Simulation summary

Co2AsO6 (C2/m), element: Li by r2SCAN+U => mean voltage of filling it with Li 4.76 V, capacity on filling it with Li 91 mAh/g
FeCrO7P (P1), element: Li by r2SCAN+U => mean voltage of filling it with Li 3.96 V, capacity on filling it with Li 104 mAh/g
VF4 (P2_1/c), element: Li by r2SCAN+U => mean voltage of filling it with Li 4.32 V, capacity on filling it with Li 200 mAh/g
NiSrTeO6 (P312), element: Li by r2SCAN+U => mean voltage of filling it with Li 3.56 V, capacity on filling it with Li 71 mAh/g
CoCaF6 (R-3), element: Li by r2SCAN+U => mean voltage of filling it with Li 5.88 V, capacity on filling it with Li 122 mAh/g
CoF4 (R-3), element: Li by r2SCAN+U => mean voltage of filling it with Li 7.04 V, capacity on filling it with Li 65 mAh/g
α-MnF4, element: Li by r2SCAN+U => mean voltage of filling it with Li 5.24 V, capacity on filling it with Li 51 mAh/g
ScCo3NiO8 (C2/m), element: Li by r2SCAN+U => mean voltage of filling it with Li 4.13 V, capacity on filling it with Li 65 mAh/g
ScNiAsO6 (P312), element: Li by r2SCAN+U => mean voltage of filling it with Li 3.08 V, capacity on filling it with Li 95 mAh/g
CaMoO3 (P-1), element: Li by r2SCAN+U => mean voltage of filling it with Li 1.71 V